gas-phase reaction HfMe2 → HfMe + Me
functional: PBE0-D3(BJ)
interatomic distance from hafnium to the carbon atom of the leaving ligand in the reactant: 2.151 Å
summed Wiberg-Mayer bond order to the departing ligand: 0.95
relaxed force constant of the bond that breaks: 190 N/m
net Bader charge on the leaving group in the reactant: -0.58 e
electronic dissociation energy to unrelaxed fragments: 355 kJ/mol